Relaxed structures from a DFT study of Sc on Si's site at the C core of the basal 90° Shockley partial in SiC (P63mc)

They can include metastable forms and reference structures, such as a clean host or a free molecule. Learned potentials proposed many of the starting structures, and made any amorphous part.

The defect in the dipole's cell (C448ScSi447, charge -1), relaxed in r2SCAN:
896
Lattice="19.5527 -20.1928 -1.5565 17.7566 20.1928 1.5522 0 0 12.3107" pbc="T T T"
Si 8.975 -2.393 -0.171
C 8.887 -5.511 -0.067
C 17.578 -17.965 -0.014
Si 19.37 -17.342 -0.01
C 19.455 -15.45 -0.011
Si 15.939 -14.796 -0.011
Si 21.244 -14.824 -0.012
C 15.971 -12.907 -0.011
C 21.285 -12.921 -0.013
Si 14.206 -12.275 -0.012
Si 19.513 -12.288 -0.012
Si 24.854 -12.309 -0.019
C 14.206 -10.404 -0.012
C 19.523 -10.397 -0.011
C 24.867 -10.397 -0.014
Si 12.429 -9.788 -0.017
Si 17.744 -9.766 -0.011
Si 23.085 -9.755 -0.012
Si 28.434 -9.759 -0.015
C 12.414 -7.917 -0.022
C 17.724 -7.875 -0.01
C 23.078 -7.845 -0.009
C 28.443 -7.829 -0.008
Si 8.884 -7.352 -0.038
Si 14.177 -7.291 -0.006
Si 19.491 -7.241 -0.009
Si 24.859 -7.198 -0.008
Si 30.235 -7.204 -0.017
C 14.145 -5.43 0.006
C 19.441 -5.352 -0.006
C 24.831 -5.286 -0.003
C 30.26 -5.287 -0.021
Si 10.645 -4.882 0.003
Si 5.409 -4.812 -0.024
Si 15.88 -4.748 0.001
Si 21.204 -4.706 -0.008
Si 32.081 -4.689 -0.012
Si 26.62 -4.618 0.031
C 5.481 -2.926 -0.024
C 15.818 -2.857 0.029
C 21.092 -2.811 -0.01
C 32.162 -2.783 -0.017
Si 14.022 -2.275 0.01
Si 3.785 -2.239 0.006
Si 19.27 -2.199 -0.003
Si 24.643 -2.116 0.013
Si 30.374 -2.107 -0.029
C 13.77 -0.37 0.028
C 19.056 -0.314 -0.001
C 36.008 -0.304 -0.006
C 26.565 -2.683 0.092
C 4.047 -0.346 0.069
Si 5.929 0.241 0.119
Si 11.973 0.277 0.074
C 10.584 -3.104 0.153
Si 27.169 0.537 0.371
Si 9.391 0.208 1.202
C 8.038 -3.025 1.368
Si 25.078 0.535 1.404
C 8.97 2.107 1.417
C 20.23 -17.98 1.532
C 22.119 -15.465 1.529
C 16.807 -15.434 1.527
Si 23.921 -14.851 1.521
Si 18.585 -14.809 1.527
C 13.327 -12.885 1.528
C 18.625 -12.914 1.527
C 23.954 -12.938 1.521
Si 16.858 -12.283 1.527
Si 22.18 -12.295 1.525
C 11.551 -10.413 1.525
C 16.863 -10.402 1.527
C 22.193 -10.395 1.527
C 27.54 -10.405 1.523
Si 9.774 -9.806 1.522
Si 15.087 -9.781 1.529
Si 20.41 -9.762 1.528
Si 25.761 -9.753 1.525
C 9.767 -7.945 1.509
C 15.07 -7.904 1.53
C 20.395 -7.863 1.53
C 25.763 -7.831 1.53
Si 11.536 -7.329 1.528
Si 16.828 -7.258 1.531
Si 22.169 -7.226 1.53
Si 27.549 -7.187 1.535
C 6.253 -5.457 1.514
C 11.521 -5.482 1.538
C 16.783 -5.375 1.537
C 22.123 -5.331 1.532
C 27.558 -5.267 1.547
Si 8.029 -4.873 1.451
Si 13.247 -4.792 1.531
Si 18.533 -4.727 1.536
Si 23.894 -4.676 1.534
Si 29.385 -4.655 1.533
C 2.881 -2.871 1.538
C 18.433 -2.834 1.544
C 23.779 -2.781 1.537
C 29.455 -2.758 1.533
Si 6.353 -2.357 1.528
Si 11.394 -2.311 1.546
Si 21.942 -2.175 1.534
Si 33.115 -2.173 1.526
C 1.339 -0.317 1.55
C 21.693 -0.293 1.531
C 33.358 -0.281 1.5
Si 19.892 0.327 1.542
Si 35.159 0.336 1.523
Si 29.925 0.395 1.524
C 19.725 2.221 1.543
Si 5.183 2.796 1.543
Si 10.758 2.776 1.527
Si 16.154 2.821 1.549
Si 21.468 2.865 1.54
Si 31.858 2.894 1.544
C 5.249 4.699 1.535
C 10.686 4.676 1.538
C 16.07 4.715 1.544
C 21.396 4.749 1.545
C 31.921 4.778 1.543
Si 7.058 5.309 1.509
Si 12.47 5.322 1.541
Si 17.838 5.355 1.544
Si 28.426 5.458 1.548
C 7.078 7.233 1.528
C 12.445 7.233 1.542
C 17.799 7.252 1.543
C 23.119 7.282 1.547
C 28.426 7.321 1.542
Si 10.655 7.857 1.539
Si 16.014 7.872 1.544
Si 21.342 7.887 1.544
Si 26.651 7.917 1.547
C 10.658 9.776 1.542
C 16.007 9.767 1.544
C 21.329 9.765 1.542
C 26.645 9.776 1.537
Si 14.23 10.404 1.544
Si 19.558 10.396 1.543
Si 24.868 10.383 1.539
C 24.865 12.247 1.533
C 14.251 12.311 1.547
C 19.571 12.287 1.544
Si 16.04 12.93 1.546
Si 21.347 12.899 1.541
C 16.094 14.824 1.548
C 21.386 14.78 1.541
Si 17.89 15.45 1.548
C 13.178 -2.901 1.551
Si 16.632 -2.216 1.555
Si 27.662 -2.093 1.608
C 11.146 -0.407 1.592
C 16.393 -0.33 1.563
Si 3.148 0.302 1.566
Si 14.563 0.281 1.581
C 3.351 2.195 1.55
C 14.387 2.181 1.555
C 30.083 2.288 1.558
C 24.911 2.386 1.552
Si 26.662 2.991 1.602
C 26.665 4.846 1.573
Si 23.146 5.404 1.551
C 18 17.346 1.553
Si 16.253 17.994 1.551
C 28.155 -0.239 1.738
C 6.733 -0.521 1.756
C 8.265 -0.525 2.469
Si 8.804 -2.36 2.899
Si 8.887 -7.336 3.042
C 8.881 -5.477 3.015
Si 10.625 -4.824 3.046
Si 24.685 -2.119 3.045
C 24.411 -0.237 3.001
C 30.818 -0.249 3.015
Si 22.553 0.36 3.05
Si 7.944 2.722 2.972
C 7.953 4.648 3.028
C 17.573 -17.965 3.065
Si 19.366 -17.341 3.069
C 19.452 -15.449 3.067
Si 15.95 -14.783 3.067
Si 21.242 -14.823 3.066
C 15.978 -12.9 3.067
C 21.283 -12.921 3.065
Si 14.209 -12.28 3.068
Si 19.512 -12.289 3.066
Si 24.856 -12.311 3.059
C 14.209 -10.411 3.067
C 19.523 -10.398 3.067
C 24.868 -10.398 3.064
Si 12.435 -9.798 3.064
Si 17.744 -9.768 3.067
Si 23.086 -9.756 3.066
Si 28.433 -9.758 3.065
C 12.424 -7.936 3.061
C 17.725 -7.878 3.069
C 23.079 -7.845 3.068
C 28.442 -7.829 3.074
Si 14.178 -7.286 3.064
Si 19.492 -7.243 3.07
Si 24.86 -7.199 3.069
Si 30.235 -7.205 3.076
C 14.141 -5.411 3.068
C 19.442 -5.354 3.073
C 24.835 -5.289 3.07
C 30.262 -5.288 3.084
Si 5.406 -4.817 3.062
Si 15.879 -4.748 3.073
Si 21.204 -4.708 3.072
Si 32.087 -4.696 3.074
Si 26.623 -4.62 3.076
C 5.478 -2.94 3.073
C 10.575 -2.928 3.076
C 15.782 -2.854 3.084
C 21.09 -2.816 3.074
C 32.181 -2.802 3.078
C 26.574 -2.688 3.079
Si 13.986 -2.25 3.088
Si 3.774 -2.248 3.08
Si 19.274 -2.199 3.08
Si 30.412 -2.111 3.07
C 13.698 -0.364 3.142
C 3.965 -0.349 3.109
C 19.048 -0.314 3.075
C 35.996 -0.302 3.074
Si 5.761 0.242 3.145
Si 0.5 0.321 3.092
Si 17.245 0.312 3.088
Si 32.562 0.361 3.052
C 6.066 2.134 3.067
C 11.663 2.129 3.094
C 17.073 2.207 3.086
C 22.354 2.247 3.082
C 32.71 2.254 3.076
C 27.526 2.376 3.149
Si 2.487 2.831 3.092
Si 13.454 2.783 3.093
Si 18.825 2.843 3.081
Si 24.07 2.929 3.102
Si 34.485 2.87 3.076
Si 29.276 2.998 3.093
C 13.378 4.685 3.082
C 18.742 4.731 3.082
C 24.031 4.8 3.101
C 29.3 4.85 3.082
Si 9.758 5.287 3.068
Si 15.157 5.336 3.083
Si 20.5 5.374 3.083
Si 25.783 5.445 3.107
Si 31.07 5.435 3.081
C 9.757 7.216 3.078
C 15.123 7.241 3.082
C 20.463 7.262 3.083
C 25.77 7.31 3.09
Si 7.978 7.866 3.071
Si 13.334 7.863 3.083
Si 18.683 7.878 3.082
Si 23.994 7.904 3.085
Si 29.311 7.919 3.081
C 13.332 9.77 3.084
C 18.672 9.766 3.082
C 23.983 9.769 3.079
Si 11.554 10.421 3.082
Si 16.899 10.4 3.083
Si 22.212 10.391 3.08
C 11.568 12.346 3.085
C 16.918 12.298 3.084
C 22.216 12.27 3.079
Si 18.699 12.918 3.083
Si 23.991 12.87 3.071
Si 13.366 12.952 3.084
C 18.75 14.808 3.085
C 13.41 14.852 3.085
Si 20.537 15.427 3.082
Si 15.22 15.467 3.086
C 15.324 17.366 3.087
Si 18.907 17.979 3.092
Si 11.814 0.225 3.186
Si 27.875 0.564 3.444
Si 8.334 0.211 4.289
C 8.045 -3.007 4.485
Si 29.969 0.54 4.473
C 8.793 2.084 4.503
C 20.228 -17.978 4.606
Si 22.037 -17.359 4.61
C 22.119 -15.464 4.603
C 16.805 -15.436 4.606
Si 18.584 -14.81 4.607
Si 23.92 -14.849 4.597
C 13.323 -12.893 4.607
C 18.624 -12.915 4.606
C 23.954 -12.937 4.597
Si 16.858 -12.283 4.607
Si 22.18 -12.296 4.603
C 11.55 -10.415 4.602
C 16.863 -10.401 4.607
C 22.193 -10.395 4.605
C 27.539 -10.407 4.6
Si 9.775 -9.808 4.597
Si 15.086 -9.777 4.605
Si 20.411 -9.762 4.606
Si 25.761 -9.753 4.604
C 9.768 -7.946 4.581
C 15.068 -7.896 4.604
C 20.398 -7.862 4.608
C 25.762 -7.829 4.608
Si 11.533 -7.323 4.587
Si 16.828 -7.257 4.607
Si 22.173 -7.223 4.608
Si 27.545 -7.178 4.614
C 6.254 -5.462 4.593
C 11.512 -5.463 4.578
C 16.779 -5.374 4.611
C 22.131 -5.326 4.609
C 27.535 -5.243 4.626
Si 8.021 -4.866 4.55
Si 13.251 -4.798 4.604
Si 18.531 -4.727 4.611
Si 23.907 -4.669 4.607
Si 29.339 -4.604 4.609
C 2.875 -2.866 4.616
C 13.187 -2.918 4.615
C 18.42 -2.834 4.615
C 23.816 -2.766 4.6
C 29.337 -2.63 4.605
Si 11.416 -2.358 4.618
Si 6.366 -2.3 4.604
Si 16.616 -2.218 4.62
Si 21.957 -2.172 4.604
Si 33.126 -2.174 4.609
C 1.352 -0.317 4.639
C 16.406 -0.33 4.626
C 21.695 -0.293 4.581
C 33.358 -0.282 4.606
Si 14.592 0.285 4.644
Si 19.891 0.329 4.604
Si 35.157 0.337 4.616
Si 25.118 0.387 4.601
C 3.365 2.19 4.633
C 14.399 2.182 4.627
C 19.721 2.221 4.618
C 24.958 2.284 4.633
C 30.14 2.39 4.621
Si 10.684 2.687 4.603
Si 5.202 2.783 4.627
Si 16.161 2.824 4.623
Si 21.462 2.865 4.618
Si 31.891 2.936 4.617
C 10.653 4.626 4.612
C 5.255 4.689 4.615
C 16.072 4.716 4.621
C 21.394 4.751 4.621
C 26.663 4.832 4.649
C 31.941 4.807 4.618
Si 7.064 5.296 4.589
Si 12.452 5.297 4.618
Si 17.84 5.356 4.621
Si 23.14 5.417 4.627
Si 28.426 5.447 4.631
C 7.08 7.225 4.605
C 12.436 7.219 4.619
C 17.8 7.252 4.621
C 23.115 7.29 4.624
C 28.426 7.314 4.622
Si 10.653 7.858 4.616
Si 16.014 7.871 4.621
Si 21.34 7.891 4.622
Si 26.652 7.915 4.626
C 10.658 9.777 4.62
C 16.007 9.767 4.621
C 21.327 9.767 4.619
C 26.644 9.773 4.615
Si 14.23 10.406 4.621
Si 19.557 10.397 4.621
Si 24.87 10.386 4.616
C 14.25 12.313 4.623
C 19.569 12.286 4.621
C 24.868 12.255 4.61
Si 16.04 12.931 4.623
Si 21.346 12.898 4.619
C 16.093 14.825 4.624
C 21.384 14.778 4.619
Si 17.889 15.451 4.624
C 17.996 17.349 4.629
Si 16.249 17.995 4.628
Si 27.381 -2.064 4.674
C 6.585 -0.402 4.686
Si 3.174 0.299 4.665
Si 26.668 2.973 4.676
C 11.023 -0.526 4.834
C 26.894 -0.233 4.799
C 9.478 -0.555 5.505
Si 8.969 -2.392 5.957
C 17.578 -17.966 6.141
Si 19.37 -17.342 6.146
C 19.455 -15.45 6.145
Si 15.94 -14.796 6.144
Si 21.244 -14.824 6.144
C 15.971 -12.908 6.144
C 21.285 -12.922 6.143
Si 14.207 -12.277 6.143
Si 19.514 -12.289 6.144
Si 24.854 -12.31 6.136
C 14.207 -10.407 6.142
C 19.523 -10.398 6.144
C 24.867 -10.397 6.142
Si 12.431 -9.793 6.14
Si 17.745 -9.767 6.144
Si 23.085 -9.756 6.144
Si 28.434 -9.76 6.14
C 12.417 -7.924 6.132
C 17.726 -7.876 6.145
C 23.079 -7.845 6.147
C 28.443 -7.83 6.147
Si 8.886 -7.351 6.118
Si 14.175 -7.285 6.142
Si 19.493 -7.242 6.146
Si 24.859 -7.198 6.148
Si 30.235 -7.205 6.139
C 8.889 -5.504 6.087
C 14.136 -5.41 6.145
C 19.444 -5.353 6.148
C 30.26 -5.287 6.135
Si 10.649 -4.885 6.129
Si 5.403 -4.812 6.129
Si 15.878 -4.75 6.15
Si 21.206 -4.707 6.147
Si 32.081 -4.689 6.144
C 10.651 -3.057 6.106
C 5.464 -2.926 6.123
C 21.096 -2.811 6.143
C 32.162 -2.783 6.139
Si 19.275 -2.198 6.148
Si 30.374 -2.107 6.127
C 24.234 -0.261 6.105
C 36.007 -0.304 6.149
C 30.641 -0.216 6.079
Si 22.489 0.351 6.131
Si 32.495 0.371 6.124
C 11.689 2.129 6.143
Si 7.953 2.723 6.092
C 7.957 4.648 6.126
Si 9.759 5.287 6.146
Si 7.978 7.865 6.147
C 24.832 -5.286 6.153
Si 26.62 -4.618 6.187
C 15.781 -2.858 6.156
C 26.566 -2.683 6.248
Si 13.99 -2.258 6.163
Si 3.774 -2.237 6.158
Si 24.644 -2.115 6.169
C 13.782 -0.367 6.186
C 4.044 -0.344 6.223
C 19.057 -0.312 6.154
Si 11.985 0.232 6.229
Si 0.495 0.323 6.166
Si 17.238 0.312 6.169
C 6.096 2.142 6.182
C 17.069 2.205 6.164
C 22.346 2.246 6.153
C 32.698 2.256 6.155
C 27.514 2.353 6.227
Si 13.464 2.794 6.156
Si 18.824 2.84 6.16
Si 24.065 2.934 6.155
Si 29.268 2.946 6.176
Si 34.481 2.867 6.158
C 13.383 4.691 6.158
C 18.741 4.729 6.16
C 24.028 4.802 6.159
C 29.293 4.818 6.168
Si 15.16 5.338 6.158
Si 20.5 5.372 6.161
Si 25.782 5.442 6.181
Si 31.063 5.423 6.16
C 9.758 7.216 6.153
C 15.124 7.242 6.159
C 20.463 7.262 6.16
C 25.769 7.308 6.167
Si 13.334 7.861 6.157
Si 18.683 7.878 6.16
Si 23.994 7.904 6.162
Si 29.31 7.918 6.159
C 13.334 9.767 6.158
C 18.672 9.765 6.16
C 23.984 9.769 6.156
Si 11.556 10.416 6.159
Si 16.898 10.399 6.16
Si 22.212 10.39 6.158
C 11.574 12.334 6.163
C 16.917 12.298 6.161
C 22.216 12.269 6.156
Si 13.369 12.949 6.164
Si 18.698 12.918 6.16
Si 23.992 12.867 6.15
C 13.416 14.849 6.167
C 18.748 14.808 6.162
Si 20.534 15.43 6.16
Si 15.223 15.466 6.165
C 15.331 17.364 6.168
Si 18.903 17.98 6.172
Si 5.925 0.243 6.276
Si 27.169 0.537 6.527
Si 9.399 0.2 7.352
C 8.019 -3.03 7.479
Si 8.022 -4.875 7.604
Si 11.38 -2.321 7.643
Si 25.078 0.534 7.56
C 8.968 2.099 7.568
C 20.23 -17.98 7.688
C 22.12 -15.466 7.684
C 16.807 -15.434 7.682
Si 23.921 -14.851 7.677
Si 18.585 -14.809 7.682
C 13.326 -12.885 7.683
C 18.625 -12.914 7.682
C 23.955 -12.938 7.677
Si 16.858 -12.283 7.682
Si 22.18 -12.296 7.681
C 11.55 -10.413 7.681
C 16.863 -10.402 7.682
C 22.193 -10.395 7.683
C 27.541 -10.406 7.679
Si 9.773 -9.807 7.677
Si 15.087 -9.78 7.68
Si 20.41 -9.762 7.684
Si 25.762 -9.754 7.681
C 9.765 -7.947 7.663
C 15.069 -7.903 7.677
C 20.395 -7.863 7.685
C 25.764 -7.831 7.685
Si 11.533 -7.329 7.676
Si 16.827 -7.258 7.683
Si 22.169 -7.226 7.686
Si 27.55 -7.187 7.69
C 6.248 -5.46 7.665
C 11.515 -5.479 7.671
C 16.782 -5.375 7.684
C 22.123 -5.331 7.687
C 27.558 -5.267 7.703
Si 13.243 -4.793 7.686
Si 18.532 -4.727 7.685
Si 23.894 -4.676 7.69
Si 29.385 -4.655 7.688
C 2.88 -2.871 7.694
C 13.169 -2.902 7.697
C 18.431 -2.834 7.683
C 23.779 -2.781 7.692
C 29.455 -2.758 7.689
Si 6.344 -2.356 7.664
Si 16.629 -2.216 7.688
Si 21.942 -2.175 7.689
Si 33.115 -2.173 7.682
C 11.147 -0.415 7.744
C 1.338 -0.317 7.705
C 16.39 -0.33 7.715
C 21.693 -0.293 7.687
C 33.358 -0.281 7.656
Si 3.146 0.302 7.721
Si 14.556 0.277 7.749
Si 19.891 0.327 7.697
Si 35.159 0.336 7.679
Si 29.925 0.395 7.68
C 3.351 2.195 7.705
C 14.383 2.177 7.708
C 19.725 2.22 7.699
C 30.083 2.288 7.714
C 24.911 2.386 7.707
Si 5.182 2.796 7.699
Si 10.755 2.766 7.67
Si 16.151 2.818 7.703
Si 21.468 2.865 7.696
Si 31.858 2.893 7.699
C 5.248 4.699 7.691
C 10.686 4.669 7.685
C 16.068 4.713 7.699
C 21.396 4.749 7.701
C 26.665 4.846 7.729
C 31.921 4.778 7.698
Si 7.058 5.308 7.665
Si 12.47 5.318 7.697
Si 17.837 5.354 7.699
Si 23.146 5.404 7.706
Si 28.426 5.457 7.703
C 7.078 7.232 7.683
C 12.444 7.231 7.697
C 17.798 7.251 7.698
C 23.119 7.282 7.702
C 28.426 7.32 7.698
Si 10.655 7.855 7.694
Si 16.013 7.871 7.699
Si 21.342 7.887 7.699
Si 26.651 7.916 7.703
C 10.659 9.775 7.698
C 16.007 9.766 7.699
C 21.328 9.764 7.697
C 26.644 9.774 7.692
Si 14.23 10.403 7.699
Si 19.558 10.396 7.698
Si 24.868 10.384 7.694
C 24.866 12.25 7.688
C 14.251 12.31 7.702
C 19.57 12.286 7.698
Si 16.04 12.93 7.701
Si 21.346 12.898 7.695
C 16.093 14.824 7.704
C 21.383 14.779 7.695
Si 17.889 15.45 7.703
C 17.998 17.346 7.709
Si 16.252 17.994 7.707
Si 27.662 -2.093 7.763
Si 26.662 2.991 7.758
C 6.727 -0.521 7.905
C 28.155 -0.239 7.893
C 8.259 -0.532 8.614
C 10.472 -3.009 9.016
Si 8.782 -2.377 9.015
Si 7.945 2.719 9.129
C 17.574 -17.965 9.221
Si 19.366 -17.341 9.224
C 19.452 -15.449 9.222
Si 15.95 -14.782 9.222
Si 21.242 -14.823 9.221
C 15.978 -12.899 9.222
C 21.283 -12.921 9.22
Si 14.209 -12.277 9.223
Si 19.512 -12.288 9.222
Si 24.857 -12.312 9.214
C 14.208 -10.407 9.221
C 19.522 -10.397 9.223
C 24.868 -10.398 9.22
Si 12.432 -9.792 9.22
Si 17.743 -9.767 9.222
Si 23.086 -9.756 9.222
Si 28.434 -9.759 9.22
C 12.42 -7.926 9.214
C 17.723 -7.876 9.223
C 23.079 -7.845 9.224
C 28.442 -7.829 9.23
Si 8.88 -7.343 9.197
Si 14.179 -7.291 9.213
Si 19.49 -7.242 9.224
Si 24.86 -7.199 9.224
Si 30.235 -7.205 9.231
C 8.867 -5.494 9.167
C 14.147 -5.429 9.207
C 19.439 -5.353 9.227
C 24.834 -5.289 9.225
C 30.262 -5.288 9.24
Si 5.408 -4.819 9.216
Si 10.603 -4.826 9.172
Si 15.879 -4.747 9.222
Si 21.202 -4.708 9.226
Si 32.087 -4.696 9.23
Si 26.623 -4.62 9.231
C 5.487 -2.942 9.223
C 15.812 -2.854 9.211
C 21.086 -2.816 9.227
C 32.181 -2.802 9.234
C 26.573 -2.688 9.234
Si 14.011 -2.272 9.247
Si 3.78 -2.249 9.234
Si 19.267 -2.201 9.23
Si 24.684 -2.119 9.2
Si 30.412 -2.111 9.225
C 19.046 -0.316 9.229
C 35.997 -0.302 9.23
C 24.411 -0.237 9.157
C 30.819 -0.249 9.17
Si 0.501 0.321 9.248
Si 17.241 0.308 9.244
Si 22.553 0.36 9.206
Si 32.562 0.361 9.207
C 6.066 2.132 9.222
C 11.67 2.149 9.227
C 17.07 2.204 9.24
C 22.354 2.246 9.237
C 32.71 2.254 9.232
Si 2.487 2.83 9.248
Si 13.453 2.789 9.245
Si 18.822 2.842 9.236
Si 34.485 2.87 9.232
Si 29.276 2.998 9.248
C 7.954 4.645 9.182
C 13.381 4.69 9.238
C 18.741 4.73 9.237
C 29.3 4.85 9.238
Si 9.762 5.279 9.225
Si 15.158 5.338 9.24
Si 20.5 5.373 9.238
Si 31.07 5.435 9.237
C 9.759 7.212 9.232
C 15.124 7.243 9.238
C 20.463 7.262 9.237
C 25.77 7.31 9.246
Si 7.979 7.864 9.226
Si 13.334 7.862 9.238
Si 18.683 7.878 9.237
Si 23.994 7.903 9.24
Si 29.311 7.919 9.237
C 13.332 9.77 9.239
C 18.672 9.765 9.237
C 23.983 9.768 9.233
Si 11.554 10.421 9.237
Si 16.899 10.4 9.237
Si 22.211 10.39 9.235
C 11.568 12.345 9.241
C 16.918 12.298 9.239
C 22.214 12.268 9.233
Si 18.699 12.918 9.238
Si 23.989 12.868 9.227
Si 13.366 12.952 9.239
C 18.75 14.808 9.24
C 13.41 14.852 9.24
Si 20.536 15.427 9.237
Si 15.22 15.467 9.242
C 15.325 17.366 9.243
Si 18.906 17.979 9.249
C 13.679 -0.377 9.308
C 3.962 -0.35 9.262
Si 5.757 0.239 9.297
C 27.526 2.376 9.304
Si 24.07 2.929 9.257
C 24.03 4.8 9.256
Si 25.782 5.445 9.262
Si 11.772 0.247 9.356
Si 27.875 0.564 9.599
Si 8.323 0.211 10.446
C 8.059 -3.007 10.643
Si 29.969 0.54 10.628
C 9.769 -7.943 10.736
Si 11.53 -7.299 10.742
C 6.255 -5.463 10.749
C 11.513 -5.427 10.732
Si 8.026 -4.869 10.706
Sc 11.435 -2.322 10.742
C 21.694 -0.293 10.736
C 8.792 2.086 10.66
Si 7.066 5.295 10.744
C 20.229 -17.978 10.762
Si 22.037 -17.36 10.765
C 22.119 -15.464 10.758
C 16.804 -15.435 10.761
Si 18.584 -14.81 10.762
Si 23.921 -14.85 10.752
C 13.323 -12.891 10.762
C 18.624 -12.914 10.761
C 23.954 -12.937 10.752
Si 16.858 -12.282 10.762
Si 22.18 -12.295 10.758
C 11.551 -10.413 10.758
C 16.862 -10.401 10.762
C 22.193 -10.394 10.76
C 27.539 -10.407 10.755
Si 9.776 -9.804 10.752
Si 15.086 -9.776 10.76
Si 20.41 -9.761 10.761
Si 25.762 -9.753 10.759
C 15.066 -7.897 10.759
C 20.396 -7.861 10.763
C 25.762 -7.829 10.764
Si 16.824 -7.256 10.762
Si 22.171 -7.223 10.763
Si 27.545 -7.178 10.769
C 16.776 -5.372 10.766
C 22.129 -5.326 10.764
C 27.535 -5.243 10.781
Si 13.292 -4.81 10.762
Si 18.528 -4.726 10.766
Si 23.905 -4.669 10.763
Si 29.339 -4.604 10.765
C 13.409 -3.007 10.781
C 2.884 -2.866 10.774
C 18.421 -2.835 10.77
C 23.813 -2.766 10.755
C 29.337 -2.63 10.761
Si 6.377 -2.302 10.759
Si 16.616 -2.224 10.775
Si 21.952 -2.173 10.759
Si 33.126 -2.174 10.764
Si 27.38 -2.064 10.829
C 6.576 -0.406 10.836
C 1.354 -0.317 10.795
C 16.401 -0.334 10.781
C 33.359 -0.282 10.762
Si 3.176 0.297 10.821
Si 14.581 0.281 10.8
Si 19.889 0.326 10.758
Si 35.157 0.337 10.772
Si 25.118 0.387 10.756
C 3.366 2.189 10.789
C 14.394 2.184 10.782
C 19.72 2.219 10.773
C 24.958 2.284 10.788
C 30.141 2.39 10.777
Si 10.691 2.664 10.762
Si 5.204 2.781 10.782
Si 16.157 2.823 10.778
Si 21.461 2.864 10.773
Si 31.891 2.936 10.773
Si 26.668 2.973 10.831
C 10.656 4.621 10.769
C 5.256 4.688 10.771
C 16.074 4.716 10.776
C 21.393 4.75 10.777
C 26.663 4.832 10.804
C 31.941 4.807 10.774
Si 12.452 5.298 10.774
Si 17.84 5.356 10.776
Si 23.14 5.416 10.782
Si 28.426 5.447 10.786
C 7.081 7.224 10.76
C 12.436 7.221 10.774
C 17.801 7.252 10.776
C 23.114 7.289 10.779
C 28.426 7.314 10.778
Si 10.653 7.857 10.771
Si 16.016 7.873 10.776
Si 21.339 7.89 10.777
Si 26.652 7.915 10.781
C 10.658 9.776 10.775
C 16.008 9.768 10.776
C 21.327 9.766 10.775
C 26.644 9.773 10.771
Si 14.23 10.406 10.776
Si 19.557 10.397 10.776
Si 24.868 10.383 10.771
C 24.863 12.249 10.765
C 14.251 12.313 10.778
C 19.569 12.286 10.776
Si 16.04 12.931 10.778
Si 21.346 12.898 10.774
C 16.093 14.825 10.78
C 21.385 14.778 10.774
Si 17.89 15.451 10.78
C 17.998 17.349 10.786
Si 16.25 17.995 10.784
C 10.933 -0.271 10.993
C 26.894 -0.233 10.955
C 9.459 -0.535 11.673
C 30.641 -0.216 12.235
Si 7.955 2.724 12.246
C 24.233 -0.261 12.26
Si 0.496 0.322 12.322
Si 17.236 0.308 12.323
Si 22.488 0.35 12.286
Si 32.495 0.371 12.28
C 6.097 2.14 12.338
C 11.709 2.176 12.33
C 17.068 2.203 12.32
C 22.345 2.245 12.308
C 32.698 2.256 12.31
Si 13.472 2.813 12.319
Si 18.823 2.839 12.315
Si 24.064 2.934 12.31
Si 29.268 2.947 12.331
Si 34.481 2.867 12.313
C 7.958 4.649 12.282
C 13.391 4.705 12.313
C 18.741 4.729 12.316
C 24.028 4.802 12.314
C 29.293 4.819 12.324
Si 9.762 5.284 12.3
Si 15.164 5.345 12.313
Si 20.5 5.372 12.316
Si 25.782 5.443 12.336
Si 31.063 5.425 12.315
C 9.759 7.215 12.308
C 15.127 7.247 12.314
C 20.463 7.261 12.316
C 25.769 7.308 12.322
Si 7.979 7.864 12.303
Si 13.336 7.862 12.312
Si 18.683 7.878 12.315
Si 23.994 7.903 12.318
Si 29.311 7.92 12.314
C 13.334 9.768 12.314
C 18.672 9.765 12.315
C 23.983 9.767 12.312
Si 11.556 10.416 12.314
Si 16.899 10.4 12.316
Si 22.212 10.39 12.313
C 11.574 12.334 12.318
C 16.917 12.299 12.317
C 22.216 12.269 12.312
Si 13.369 12.949 12.319
Si 18.699 12.919 12.316
Si 23.992 12.866 12.306
C 13.416 14.849 12.322
C 18.751 14.809 12.318
Si 20.538 15.43 12.316
Si 15.224 15.466 12.321
C 15.332 17.364 12.324
Si 18.909 17.98 12.328
C 27.514 2.353 12.383
